With r2SCAN meta-GGA, we obtain for an O atom (bonded to 2 Ga and 1 Zn; 3.13 Å from the defect) at an O vacancy (charge +2; the missing O was bonded to 2 In and 1 Ga; nearest metals Ga at 1.7 Å, In at 2.5 Å, In at 2.7 Å, Zn at 3.1 Å and In at 3.4 Å) in low-density amorphous InGaZnO4 (4.75 g/cm³) (remark: such values missed their lab check; a learned potential made the glass; the sign means little, as η is near 1) a quadrupole coupling C_Q of ¹⁷O of 5.49 MHz and a field-gradient asymmetry η of 0.90.
Calculations on an O atom (bonded to 1 In, 1 Ga and 1 Zn; 2.76 Å from the defect) at interstitial H (charge +1; as a hydroxyl; nearest metals Zn at 2.4 Å, Zn at 2.4 Å, In at 2.7 Å, In at 3.4 Å and Ga at 3.5 Å) in amorphous In-Ga-Zn oxide (In:Ga:Zn = 2:2:1) with LAK on r2SCAN geometries (remark: such values missed their lab check; a learned potential made the glass) yield a quadrupole coupling C_Q of ¹⁷O of 4.54 MHz.
With r2SCAN with semicore states, we obtain for an O atom (bonded to 2 In and 1 Ga at 1.81 to 2.25 Å) in amorphous multicomponent oxide with In, Ga and Zn cations in a mole ratio of 4:2:3 (non-defective cell, melt-quench realization 4) (remark: such values missed their lab check; a learned potential made the glass) a quadrupole coupling C_Q of ¹⁷O of 3.85 MHz.
With r2SCAN meta-GGA, we obtain for an O atom (bonded to 3 In and 1 Zn at 2.05 to 2.28 Å) in amorphous indium-zinc oxide (2:1 In:Zn) (non-defective cell, melt-quench realization 1) (remark: such values missed their lab check; a learned potential made the glass) a quadrupole coupling C_Q of ¹⁷O of -3.55 MHz and a field-gradient asymmetry η of 0.86.
With LAK on r2SCAN geometries, we obtain for an O atom (bonded to 3 Ga; 3.73 Å from the defect) at an O vacancy (charge +2; the missing O was bonded to 3 Ga; nearest metals Ga at 1.9 Å, Ga at 2.1 Å, Ga at 2.3 Å, Ga at 3.0 Å and Ga at 3.1 Å) in Ga2O3 in the amorphous phase (remark: such values missed their lab check; a learned potential made the glass; includes a lasting rearrangement of the glass) a quadrupole coupling C_Q of ¹⁷O of 4.85 MHz.
With HSE06 on r2SCAN geometries, we obtain for an O atom (bonded to 2 In, 1 Ga and 1 Zn at 1.88 to 2.40 Å) in amorphous multicomponent oxide with In, Ga and Zn cations in a mole ratio of 2:1:1 (non-defective cell, melt-quench realization 1) (remark: such values missed their lab check; a learned potential made the glass) a quadrupole coupling C_Q of ¹⁷O of 3.61 MHz.
With r2SCAN meta-GGA, we obtain for an O atom (bonded to 4 Zn at 1.89 to 2.00 Å) in amorphous indium-zinc oxide (1:1 In:Zn) (non-defective cell, melt-quench realization 1) (remark: such values missed their lab check; a learned potential made the glass) a quadrupole coupling C_Q of ¹⁷O of 0.94 MHz and a field-gradient asymmetry η of 0.50.
With HSE06 on r2SCAN geometries, we obtain for an O atom (bonded to 1 In and 3 Zn; 3.59 Å from the defect) at an O vacancy (charge +2; the missing O was bonded to 1 In and 3 Zn; nearest metals In at 2.0 Å, Zn at 2.4 Å, Zn at 2.4 Å, Zn at 2.5 Å and Zn at 3.1 Å) in amorphous multicomponent oxide with In, Ga and Zn cations in a mole ratio of 1:1:4 (remark: such values missed their lab check; a learned potential made the glass; the sign means little, as η is near 1) a quadrupole coupling C_Q of ¹⁷O of -2.33 MHz.
Calculations on an O atom (of a hydroxyl; neighbours Zn at 1.94 Å (which has 4 O), Zn at 2.03 Å (4 O), In at 2.43 Å (6 O); H at 0.973 Å; 0.97 Å from the defect) at interstitial H (charge -1; as a hydroxyl; nearest metals Zn at 2.3 Å, In at 2.5 Å, Zn at 2.5 Å, In at 2.6 Å and Ga at 2.7 Å) in amorphous In-Ga-Zn oxide (In:Ga:Zn = 2:1:2) with HSE06 on r2SCAN geometries (remark: such values missed their lab check; a learned potential made the glass; it may ionize in a larger cell; metals trap two of the electrons, and in HSE06 such forms are almost never as stable as charge +1; includes a lasting rearrangement of the glass) yield a quadrupole coupling C_Q of ¹⁷O of -5.65 MHz and a field-gradient asymmetry η of 0.33.
Calculations on an O atom (neighbours Ga at 1.90 Å (which has 5 O), In at 2.20 Å (5 O), In at 2.23 Å (6 O), In at 2.34 Å (5 O); 3.64 Å from the defect) at an O vacancy holding one H (charge -1; as H on metal; the missing O was bonded to 1 In and 2 Ga; nearest metals Ga at 1.9 Å, Ga at 2.0 Å, In at 2.2 Å, In at 3.1 Å and Ga at 3.2 Å) in amorphous In-Ga oxide (In:Ga = 1:1) with LAK on r2SCAN geometries (remark: such values missed their lab check; a learned potential made the glass; it may ionize in a larger cell; metals trap two of the electrons, and in HSE06 such forms are almost never as stable as charge +1; the sign means little, as η is near 1) yield a quadrupole coupling C_Q of ¹⁷O of 1.58 MHz and a field-gradient asymmetry η of 0.81.
With r2SCAN meta-GGA, we obtain for an O atom (bonded to 3 In; 3.10 Å from the defect) at an O vacancy (charge 0; the missing O was bonded to 3 In; nearest metals In at 1.7 Å, In at 2.0 Å, In at 2.6 Å, In at 3.8 Å and In at 3.8 Å) in In2O3 in the amorphous phase (remark: such values missed their lab check; a learned potential made the glass; it may ionize in a larger cell) a quadrupole coupling C_Q of ¹⁷O of 4.43 MHz and a field-gradient asymmetry η of 0.59.